Ir(111)-(2×2)-O (fcc hollow, 1/4 ML), band of the bend of CH bonded to two C and Ru (mixed with the bend of OH bonded to two Ir; the 7th highest in wavenumber of 7 such; one mode per cell) at the reacting site after the step RuCp2 → C10H9Ru* + H* (RuCp2 dissociates at a C-H bond of a ring), supercell cross-section 1.0 nm² / rev-vdW-DF2 (remark: not checked against measurements; the product may have lower forms) / infrared intensity per cell for polarization perpendicular to the surface 3.3 km/mol
wet chemical oxidation of the Cd-Se bond in CdSe (cluster model Cd(OH)(H$_2$O)$_2$-SeH) by aqueous H$_2$O$_2$, reactants plus 3 explicit H2O, etchant conc. 1 M, multistep oxidative route / ωB97M-V/SMD//B3LYP-D4 (remark: this method missed its lab check; includes the metal's uptake of water; the metal may hold too few waters) / ΔG$_{RC}$ relative to isolated reactants (T = 25 °C) -6.4 kJ mol⁻¹ / ΔG$_{TS1}$ vs. isolated reactants (Cd–O bond making plus 2 H transfers, T = 25 °C) 14.4 kJ mol⁻¹ / ΔG(INT) relative to isolated reactants (bond unbroken, new metal-bound group other than H₂O, T = 25 °C) -2.6 kJ mol⁻¹ / relative free energy of the product complex (PC) at 25 °C, with the sum of the isolated reactants set to zero -142.9 kJ mol⁻¹